DFT results

Crystal; Symmetry; System; measured; Method; Remark; Result
anti-ThCr2Si2-type BiLa2O2; -; -; -; PBEsol; -; density of states N(E) averaged over approximately EF ± 0.4 eV 0.163 states/eV per atom
CdAu3; No. 221; -; -; PET-MAD-S 1.6 (machine-learned potential); -; E_f -0.1 eV/atom
YScInN3; Pmmm; -; -; PBEsol; -; "calculated density 6.315 g/cm^3; average nearest-neighbor distance 2.296 Å; lattice parameter a 3.298 Å; b 4.720 Å; c-axis length 9.822 Å; average distance between Sc and its 6 nearest neighbours 2.312 Å"
WS2 (tungsten disulphide); No. 194; neutral vacant S site (VS), 24 atoms per supercell; undoped WS2 (P63/mmc): band gap 1.35 eV (indirect, bulk); LDA; -; "calculated largest gap near EF 0.338 eV; calculated HOMO-LUMO energy gap ΔEHL 0.338 eV"
GaTe (gallium(II) telluride); -; nanosheet; -; HSE06; -; EA 3.3 eV
AlInN2; No. 8; -; Al0.5In0.5N (alloy, wurtzite, P63mc): optical gap 2.56 eV (film, sputtered on sapphire, degenerate n-type 10^20-10^21 cm-3, Burstein-Moss shifted); HSE06+D4; -; "calculated largest gap near EF 1.896 eV; calculated HOMO-LUMO energy gap ΔEHL 1.896 eV"
NiY; -; (001)-oriented film, ca. 11 Å thick; -; r2SCAN; -; density of states N(E) averaged over approximately EF ± 0.2 eV 0.559 states/eV per atom
Ga2In3P3As2; No. 8; Ge-for-P substitution (GeP) (site 3 of 3), 1/9 substitution; -; PBE; -; "lattice parameter a 13.82 Å; b 4.141 Å; c-axis length 10.22 Å; average bond length at the dopant site (4 nearest neighbors) 2.563 Å; per-atom volume change ΔV/V0 0.800 %"
PbSiGe3C5; No. 160; -; -; r2SCAN+rVV10; doubtful: it includes the strain energy of another functional's geometry; enthalpy of mixing ΔH_mix from the R3m end members PbSi4C5 and PbGe4C5 10.68 meV atom⁻¹
In2Ga4N3As3; P3m1; neutral As-on-In antisite (3-fold site), 36-atom cell, from the pure elements; -; WC; doubtful: it includes the strain energy of another functional's geometry; E_f 2.1 eV
TiZr2HfO8; No. 6; N-for-O substitution (NO) (site 6 of 8), 1/16 substitution; -; PW91; doubtful; "total spin magnetic moment of the cell 1 Bohr magnetons; maximum spin magnetic moment on a single atom 0.689 Bohr magnetons"
AlCuNi; -; (110)-oriented film, ca. 12 Å thick; -; r2SCAN; -; work function φ 4.9 eV